Calculated properties

compound	space group	system	functional	remark	result
GaP	F$\bar{4}$3m	PKA on the Ga sublattice, E$_{recoil}$ = 35.7 eV, single run, T = 0 K, N = 144 atoms, CN = 4 (P), PKA direction [1 1 0.17], 28° off the PKA→P bond vector, impact parameter b = 0.5 Å to Ga 3.8 Å ahead	r2SCAN molecular dynamics	-	recoil atom displacement after 5.7 fs 0.56 Å; recoil atom displacement after 8.06 fs 0.78 Å; recoil atom displacement after 11.87 fs 1.11 Å; recoil atom displacement after 17.62 fs 1.55 Å; recoil atom displacement after 26.13 fs 2.11 Å; recoil atom displacement after 38.09 fs 2.63 Å
InGaZnO$_{4}$	-	PKA on the O sublattice, layered, Ga/Zn-ordered, axes b < a < c, PKA bonded to 1 Ga and 3 In, 182-atom supercell, 0 K, recoil ~3° off [100], 62° from the closest bond direction, impact parameter 0.9 Å to the In atom 3.9 Å ahead, single trajectory, recoil energy 14.3 eV	r2SCAN molecular dynamics	may be off, as a trajectory didn't conserve energy well	recoil atom displacement after 28.67 fs 2.75 Å; recoil atom displacement after 41.55 fs 3.29 Å; recoil atom displacement after 63 fs 3.87 Å; recoil atom displacement after 95.78 fs 3.75 Å; recoil atom displacement after 140.78 fs 3.83 Å; recoil atom displacement after 208.27 fs 3.67 Å